Calculated properties

Q: What does HSE06 on r²SCAN geometries give for an O atom (bonded to 2 In and 1 Ga; to 3 In and 1 Ga without the defect; 3.71 Å from the defect) at interstitial H (charge -1; as a hydroxyl; nearest metals In at 2.5 Å, In at 2.5 Å, In at 2.6 Å, Zn at 2.9 Å and Ga at 3.1 Å) in amorphous InGaZnO₄ (remark: such values missed their lab check; a learned potential made the glass; metals trap two of the electrons, and in HSE06 such forms are almost never as stable as charge +1; includes a lasting rearrangement of the glass)?
A: The ¹⁷O C_Q is 5.18 MHz.